Calculated properties

## lanthanum aluminum germanide (La3Al2Ge4) in C2/m, monoclinic
DFT-r2SCAN results
average distance from La to the nearest atom: 3.123 Å